## PrHg2Cd (space group #225), Al_{Hg}, 12.5% Al-doped
DFT-PBEsol results
remark: not the ground state
lattice constant a: 7.174 Å
mean distance from the doped site to its 8 nearest neighbours: 3.073 Å
change in volume per atom: -1.161 %

## gamma-TiCu
DFT-PBE results
lattice constant a: 3.123 Å
lattice constant c: 5.926 Å
experimental value: a = 3.12, c = 5.9 Å (γ, B11)

## HfZrTiSe6, Bi_{Ti} in a sheet, substituted fraction x = 1/4
DFT-PBEsol results
lattice constant a: 6.389 Å
height between the outermost atoms: 3.293 Å
mean distance from the doped site to its 6 nearest neighbours: 2.866 Å
change in area per atom: 2.631 %

## TaNbSSe3 (space group #156)
PBE+D3(BJ) results
lattice constant a: 3.393 Å
lattice constant c: 12.08 Å

## SnGeSi4 (space group #44)
DFT-PBE results
lattice constant a: 4.034 Å
lattice constant b: 4.039 Å
lattice constant c: 17.17 Å
density: 3.606 g/cm³
mean distance to the nearest neighbour: 2.446 Å
shortest distance between two atoms other than H: 2.405 Å

## GaAlAs2 (space group P1), Pb substituting for Al (site 1 of 3), 1 in 6
DFT-PBE results
lattice constant a: 4.109 Å
lattice constant b: 7.122 Å
lattice constant c: 10.88 Å
mean distance from the doped site to its 4 nearest neighbours: 2.753 Å
change in volume per atom: 3.994 %

## Sb2STe2 (space group #160)
PBE+D3(BJ) results
lattice constant a: 4.144 Å
lattice constant c: 28.68 Å

## antifluorite magnesium silicide, Ag_{Mg}, substituted fraction x = 1/32
DFT-r2SCAN results
lattice constant a: 6.330 Å
mean distance from the doped site to its 4 nearest neighbours: 2.769 Å
change in volume per atom: -0.394 %

## ilmenite TiFeO3 (space group #148), Ru_{Fe}, substituted fraction x = 1/8
DFT-PBEsol results
lattice constant a: 5.020 Å
lattice constant c: 13.90 Å
mean distance from the doped site to its 6 nearest neighbours: 2.057 Å
change in volume per atom: 0.331 %

## NaH (sodium hydride) (space group #139), +1% biaxial strain in the (001) plane
DFT-PBE results
lattice constant a: 3.455 Å
lattice constant c: 4.789 Å

## TaNb2CN2 (space group #71)
DFT (LDA) results
lattice constant a: 3.103 Å
lattice constant b: 4.379 Å
lattice constant c: 9.305 Å
density: 10.69 g/cm³
mean distance to the nearest neighbour: 2.171 Å
shortest distance between two atoms: 2.161 Å

## HfZrSi2O8 (space group I-4m2), Fe substituting for Si (site 2 of 2), 1 in 6
DFT-PBE results
lattice constant a: 6.664 Å
lattice constant c: 6.077 Å
mean distance from the doped site to its 4 nearest neighbours: 1.764 Å
change in volume per atom: 1.460 %

## PbSiC2 (space group P3m1)
DFT-PBEsol results
lattice constant a: 3.392 Å
lattice constant c: 16.89 Å

## Sc2In2AlGaN6 (space group #25), Hg_{In} (site 2 of 2), substituted fraction x = 1/4
DFT-PBE results
lattice constant a: 3.170 Å
lattice constant b: 4.572 Å
lattice constant c: 9.484 Å
mean distance from the doped site to its 6 nearest neighbours: 2.408 Å
change in volume per atom: 1.253 %

## MoWS4 (space group #164), Sb_{W}, substituted fraction x = 1/8
PBE+D3(BJ) results
lattice constant a: 3.187 Å
lattice constant c: 24.07 Å
mean distance from the doped site to its 6 nearest neighbours: 2.522 Å
change in volume per atom: 1.740 %

## Ti2OSSe (space group #187)
rev-vdW-DF2 results
lattice constant a: 3.363 Å
lattice constant c: 15.36 Å